DFT results

formula	space group	method	result
Ba₆SnN₂	C2/c, No. 15	r2SCAN+rVV10	Vzz at the Sn nucleus 4.93 ×10²¹ V/m²; tin electric field gradient (EFG) asymmetry parameter 0.10; Vzz at the N nucleus -1.64 ×10²¹ V/m²; nitrogen electric field gradient (EFG) asymmetry parameter 0.38; size of the N NMR quadrupolar coupling CQ 0.812 MHz; highest N NQR frequency 0.686 MHz
Sc₂Cu₂Ge₃	Cmcm, No. 63	DFT-r2SCAN	Vzz at the Cu nucleus -1.40 ×10²¹ V/m²; copper electric field gradient (EFG) asymmetry parameter 0.72; size of the Cu NMR quadrupolar coupling CQ 7.46 MHz; highest Cu NQR frequency 4.04 MHz
RbCmSe₂	R3̄m, No. 166	r2SCAN+rVV10	Vzz at the Rb nucleus -4.82 ×10²¹ V/m²; rubidium electric field gradient (EFG) asymmetry parameter 0.00; size of the Rb NMR quadrupolar coupling CQ 15.6 MHz; highest Rb NQR frequency 7.78 MHz; Vzz at the Se nucleus -0.171 ×10²¹ V/m²; selenium electric field gradient (EFG) asymmetry parameter 0.30
Rb₂UHfO₆	Fm3̄m, No. 225	DFT-r2SCAN	Vzz at the Rb nucleus 0.00 ×10²¹ V/m²; Vzz at the U nucleus 0.00 ×10²¹ V/m²; Vzz at the Hf nucleus 0.00 ×10²¹ V/m²; Vzz at the O nucleus 2.46 ×10²¹ V/m²; oxygen electric field gradient (EFG) asymmetry parameter 0.00; size of the O NMR quadrupolar coupling CQ 1.52 MHz
LaYGa₂	P4/mmm, No. 123	DFT-r2SCAN	Vzz at the La nucleus -5.00 ×10²¹ V/m²; lanthanum electric field gradient (EFG) asymmetry parameter 0.00; size of the La NMR quadrupolar coupling CQ 24.9 MHz; highest La NQR frequency 5.34 MHz; Vzz at the Y nucleus 2.51 ×10²¹ V/m²; yttrium electric field gradient (EFG) asymmetry parameter 0.00
Cd₂Fe(PO₄)₂	P1̄, No. 2	r2SCAN+U	Vzz at the Cd nucleus 5.74 ×10²¹ V/m²; cadmium electric field gradient (EFG) asymmetry parameter 0.95; Vzz at the Fe nucleus -3.06 ×10²¹ V/m²; iron electric field gradient (EFG) asymmetry parameter 0.89; Vzz at the P nucleus -1.76 ×10²¹ V/m²; phosphorus electric field gradient (EFG) asymmetry parameter 0.42
Sr2Mg12Sn7	P-3	DFT-r2SCAN	Vzz at the Sr nucleus -2.43 ×10²¹ V/m²; strontium electric field gradient (EFG) asymmetry parameter 0.00; size of the Sr NMR quadrupolar coupling CQ 18.0 MHz; highest Sr NQR frequency 2.99 MHz
C₆H₇NO₃S	P2₁/c, No. 14	r2SCAN+rVV10	Vzz at the N nucleus 2.68 ×10²¹ V/m²; nitrogen electric field gradient (EFG) asymmetry parameter 0.29; size of the N NMR quadrupolar coupling CQ 1.32 MHz; highest N NQR frequency 1.09 MHz; Vzz at the S nucleus -0.96 ×10²¹ V/m²; sulfur electric field gradient (EFG) asymmetry parameter 0.92
Sc₂Hf₄Sn₃N₃	C2/c, No. 15	DFT-r2SCAN	Vzz at the Sc nucleus 1.11 ×10²¹ V/m²; scandium electric field gradient (EFG) asymmetry parameter 0.40; size of the Sc NMR quadrupolar coupling CQ 5.92 MHz; highest Sc NQR frequency 1.25 MHz
Ce₂Pt₄BeSi₃	P4̄m2, No. 115	DFT-r2SCAN	Vzz at the Be nucleus -0.02 ×10²¹ V/m²
double perovskite La₂CoTiO₆	-	r2SCAN+U	Vzz at the La nucleus -10.9 ×10²¹ V/m²; lanthanum electric field gradient (EFG) asymmetry parameter 0.34; size of the La NMR quadrupolar coupling CQ 54.4 MHz; highest La NQR frequency 11.5 MHz; Vzz at the Co nucleus 10.4 ×10²¹ V/m²; cobalt electric field gradient (EFG) asymmetry parameter 0.30
Sn₃W(PO₄)₆	R3, No. 146	DFT-r2SCAN	Vzz at the W nucleus -2.04 ×10²¹ V/m²; tungsten electric field gradient (EFG) asymmetry parameter 0.00
Ti3TaN4	Pm-3m	DFT-r2SCAN	Vzz at the Ti nucleus -0.34 ×10²¹ V/m²; titanium electric field gradient (EFG) asymmetry parameter 0.00; size of the Ti NMR quadrupolar coupling CQ 2.05 MHz; highest Ti NQR frequency 0.440 MHz; Vzz at the Ta nucleus 0.00 ×10²¹ V/m²
Ni2N	P4/mmm	DFT-r2SCAN	Vzz at the N nucleus -2.54 ×10²¹ V/m²; nitrogen electric field gradient (EFG) asymmetry parameter 0.00; size of the N NMR quadrupolar coupling CQ 1.26 MHz; highest N NQR frequency 0.942 MHz
La₄RuSn₈	Pmm2, No. 25	DFT-r2SCAN	Vzz at the Ru nucleus -2.94 ×10²¹ V/m²; ruthenium electric field gradient (EFG) asymmetry parameter 0.22; size of the Ru NMR quadrupolar coupling CQ 32.7 MHz; highest Ru NQR frequency 9.72 MHz
Sr₂YRh₄Sn₃	P4̄m2, No. 115	DFT-r2SCAN	Vzz at the Sr nucleus 1.79 ×10²¹ V/m²; strontium electric field gradient (EFG) asymmetry parameter 0.65; size of the Sr NMR quadrupolar coupling CQ 13.2 MHz; highest Sr NQR frequency 2.12 MHz; Vzz at the Y nucleus 9.10 ×10²¹ V/m²; yttrium electric field gradient (EFG) asymmetry parameter 0.00
Sc3NbNi8	R3m	DFT-r2SCAN	Vzz at the Nb nucleus 0.38 ×10²¹ V/m²; niobium electric field gradient (EFG) asymmetry parameter 0.00; size of the Nb NMR quadrupolar coupling CQ 2.93 MHz; highest Nb NQR frequency 0.489 MHz
RhSF	P2₁/c, No. 14	DFT-r2SCAN	Vzz at the F nucleus -11.8 ×10²¹ V/m²; fluorine electric field gradient (EFG) asymmetry parameter 0.10
Bi₄CoFe₃O₁₂	P1, No. 1	r2SCAN+U	Vzz at the Co nucleus 15.5 ×10²¹ V/m²; cobalt electric field gradient (EFG) asymmetry parameter 0.17; size of the Co NMR quadrupolar coupling CQ 157 MHz; highest Co NQR frequency 33.6 MHz
Sr₂ThF₈	I4/mmm, No. 139	DFT-r2SCAN	Vzz at the Sr nucleus 1.70 ×10²¹ V/m²; strontium electric field gradient (EFG) asymmetry parameter 0.00; size of the Sr NMR quadrupolar coupling CQ 12.6 MHz; highest Sr NQR frequency 2.09 MHz; Vzz at the Th nucleus -18.1 ×10²¹ V/m²; thorium electric field gradient (EFG) asymmetry parameter 0.00
SrPdO2	Cmcm	DFT-r2SCAN	Vzz at the Sr nucleus -13.1 ×10²¹ V/m²; strontium electric field gradient (EFG) asymmetry parameter 0.99; size of the Sr NMR quadrupolar coupling CQ 96.4 MHz; highest Sr NQR frequency 14.7 MHz; Vzz at the O nucleus -11.0 ×10²¹ V/m²; oxygen electric field gradient (EFG) asymmetry parameter 0.02
Ni₆PdPt₅	Immm, No. 71	DFT-r2SCAN	Vzz at the Pd nucleus 2.22 ×10²¹ V/m²; palladium electric field gradient (EFG) asymmetry parameter 0.24; size of the Pd NMR quadrupolar coupling CQ 35.4 MHz; highest Pd NQR frequency 10.5 MHz
SrCa₁₉	P4/mmm, No. 123	DFT-r2SCAN	Vzz at the Sr nucleus 0.20 ×10²¹ V/m²; strontium electric field gradient (EFG) asymmetry parameter 0.00; size of the Sr NMR quadrupolar coupling CQ 1.49 MHz; highest Sr NQR frequency 0.248 MHz
VTe₃	P2₁/m, No. 11	r2SCAN+rVV10	Vzz at the V nucleus -2.46 ×10²¹ V/m²; vanadium electric field gradient (EFG) asymmetry parameter 0.12; size of the V NMR quadrupolar coupling CQ 3.09 MHz; highest V NQR frequency 0.661 MHz
LaCu2GaSi	I4mm	DFT-r2SCAN	Vzz at the Si nucleus 2.71 ×10²¹ V/m²; silicon electric field gradient (EFG) asymmetry parameter 0.00
Ru₉Al₃B₈	P6̄2m, No. 189	DFT-r2SCAN	Vzz at the Al nucleus -2.18 ×10²¹ V/m²; aluminum electric field gradient (EFG) asymmetry parameter 0.29; size of the Al NMR quadrupolar coupling CQ 7.73 MHz; highest Al NQR frequency 2.28 MHz
MgFeAlO₄	P4₁22, No. 91	r2SCAN+U	Vzz at the Mg nucleus 0.108 ×10²¹ V/m²; magnesium electric field gradient (EFG) asymmetry parameter 0.57; size of the Mg NMR quadrupolar coupling CQ 0.522 MHz; highest Mg NQR frequency 0.148 MHz; Vzz at the Fe nucleus -3.23 ×10²¹ V/m²; iron electric field gradient (EFG) asymmetry parameter 0.18
C₁₄H₂₈N₂O₄	P1̄, No. 2	r2SCAN+rVV10	Vzz at the N nucleus 2.68 ×10²¹ V/m²; nitrogen electric field gradient (EFG) asymmetry parameter 0.45; size of the N NMR quadrupolar coupling CQ 1.33 MHz; highest N NQR frequency 1.14 MHz
A15 V₃Sb	-	DFT-r2SCAN	Vzz at the V nucleus -2.08 ×10²¹ V/m²; vanadium electric field gradient (EFG) asymmetry parameter 0.00; size of the V NMR quadrupolar coupling CQ 2.62 MHz; highest V NQR frequency 0.561 MHz; Vzz at the Sb nucleus 0.00 ×10²¹ V/m²
Ca2LaAgF8	I4/mmm	DFT-r2SCAN	Vzz at the Ag nucleus -1.40 ×10²¹ V/m²; silver electric field gradient (EFG) asymmetry parameter 0.00; Vzz at the Ca nucleus 0.62 ×10²¹ V/m²; calcium electric field gradient (EFG) asymmetry parameter 0.00; size of the Ca NMR quadrupolar coupling CQ 0.614 MHz; highest Ca NQR frequency 0.132 MHz
MgFeRhO₄	P4₁22, No. 91	r2SCAN+U	Vzz at the Mg nucleus 0.167 ×10²¹ V/m²; magnesium electric field gradient (EFG) asymmetry parameter 0.90; size of the Mg NMR quadrupolar coupling CQ 0.806 MHz; highest Mg NQR frequency 0.216 MHz; Vzz at the Fe nucleus -0.36 ×10²¹ V/m²; iron electric field gradient (EFG) asymmetry parameter 0.74
Mg₈AuAl₂	Immm, No. 71	DFT-r2SCAN	Vzz at the Al nucleus -0.51 ×10²¹ V/m²; aluminum electric field gradient (EFG) asymmetry parameter 0.87; size of the Al NMR quadrupolar coupling CQ 1.80 MHz; highest Al NQR frequency 0.487 MHz